Br3 Ce3 O6 Ta1 [P63/m, no. 176] / r2SCAN+U / electronic density of states at the Fermi level N(EF): 1.07 per eV per atom
MnFeGa intermetallic [Pnma, no. 62] / r²SCAN / electronic density of states at the Fermi level N(EF): 0.51 per eV per atom
TaRh3 intermetallic [R-3m, no. 166] / r²SCAN / electronic density of states at the Fermi level N(EF): 0.50 per eV per atom
Fe3RhO [Pm-3m] / r²SCAN / electronic density of states at the Fermi level N(EF): 0.82 per eV per atom
CsCl-type IrAl / r²SCAN / electronic density of states at the Fermi level N(EF): 0.18 per eV per atom
Mn3PdP2 (manganese palladium phosphide) [Pmc21, no. 26] / r²SCAN / electronic density of states at the Fermi level N(EF): 0.10 per eV per atom
SrIrSi (strontium iridium silicide) [P213, no. 198] / r²SCAN / electronic density of states at the Fermi level N(EF): 0.70 per eV per atom
Cr2NiPt6 intermetallic [Fmmm, no. 69] / r²SCAN / electronic density of states at the Fermi level N(EF): 0.70 per eV per atom
CoRhGe2 (cobalt rhodium germanide) [Pmc21, no. 26] / r²SCAN / electronic density of states at the Fermi level N(EF): 0.24 per eV per atom
Sc6Pd5Sb [Cmmm] / r²SCAN / electronic density of states at the Fermi level N(EF): 0.45 per eV per atom
La3Pd2Zn9 intermetallic [Immm, no. 71] / r²SCAN / electronic density of states at the Fermi level N(EF): 0.46 per eV per atom
Ti4Ru3Al intermetallic [Pmmm, no. 47] / r²SCAN / electronic density of states at the Fermi level N(EF): 0.40 per eV per atom
Ni2CrSe6 [C2/m] / r2SCAN+rVV10 / electronic density of states at the Fermi level N(EF): 0.31 per eV per atom
Sc3Mg13 intermetallic [Amm2, no. 38] / r²SCAN / electronic density of states at the Fermi level N(EF): 0.66 per eV per atom
ZnF3 [Pm-3m] / r²SCAN / electronic density of states at the Fermi level N(EF): 0.37 per eV per atom
Zr2TiAu [P42/mmc] / r²SCAN / electronic density of states at the Fermi level N(EF): 0.78 per eV per atom
Y4C5 [Pbam] / r²SCAN / electronic density of states at the Fermi level N(EF): 0.35 per eV per atom
La2RuPt3Ga4 [P-4m2] / r²SCAN / electronic density of states at the Fermi level N(EF): 0.48 per eV per atom
L12 LuPt3 / r²SCAN / electronic density of states at the Fermi level N(EF): 0.74 per eV per atom
TiNb2Ir [P42/mmc] / r²SCAN / electronic density of states at the Fermi level N(EF): 0.55 per eV per atom
La5Co2Pt intermetallic [I4/mcm, no. 140] / r²SCAN / electronic density of states at the Fermi level N(EF): 0.79 per eV per atom
In5SnBi2 intermetallic [Pbam, no. 55] / r2SCAN+rVV10 / electronic density of states at the Fermi level N(EF): 0.44 per eV per atom
Fe4Ni15Ir intermetallic [P4/mmm, no. 123] / r²SCAN / electronic density of states at the Fermi level N(EF): 0.77 per eV per atom
Tl3InU2Se6 (thallium indium uranium selenide) [C2/m, no. 12] / r2SCAN+rVV10 / electronic density of states at the Fermi level N(EF): 0.28 per eV per atom